With rev-vdW-DF2, we obtain for Ga substituting for one Al atom at a depth of 2.9 Å in Al-terminated NiAl(100) (remark: this method missed its lab check on pure metals) a segregation energy relative to the equivalent site 5.7 Å below the surface (negative if this site is favored) of 0.00 eV.